Simulation summary

We ran r2SCAN shifted to the HSE06 gap on monoclinic Mn₂Ag₂GeS₆ [C2/m] and found that its refractive index at long wavelengths is 3.46, its electronic permittivity is 12.0, its refractive index at 589 nm is 3.14, its birefringence at long wavelengths is 0.581, its birefringence at 589 nm is 1.182 and its onset of direct absorption at 1 per μm is 1.07 eV.